DFT results

PBEsol on HSE06 geometries run on α-Al2O3 in R-3c, Ge on Al's site next to N on O's site, charge +1, spin 1/2, about C1 symmetry finished: total net spin on aluminum atoms = 0.03 electrons, total net spin on germanium atoms = 0.00 electrons, total net spin on nitrogen atoms = 0.72 electrons, total net spin on oxygen atoms = 0.26 electrons